Computed values

[transition-state theory on rev-vdW-DF2//r²SCAN+rVV10] m-ZrO2(-111) hydroxylated with 4.5 bridging OH nm⁻², reaction O-H* + butanal → O-(butanal·H)*, 1.33 nm² supercell, gas pressure 10 Pa (remark: this method missed its lab check on sticking probabilities; includes a rearrangement of the surface; the product can fall back, so it assumes a further step that takes 1 s): log10 of the net rate per site in s⁻¹ at 150 °C, for this reaction in the absence of competing ones = -10.6, log10 of the net rate per site in s⁻¹ at 250 °C, for this reaction in the absence of competing ones = -11.4, log10 of the net rate per site in s⁻¹ at 350 °C, for this reaction in the absence of competing ones = -12.0, log10 of the net rate per site in s⁻¹ at 450 °C, for this reaction in the absence of competing ones = -12.4